Simulation summary

With r2SCAN+rVV10, we obtain for the (010) surface of OII-HfO2 (thickness t = 6.6 Å) (remark: doubtful) an electron affinity χ of 3.01 eV. As measured, HfO2 (phase not stated) has an electron affinity of 2.5 eV.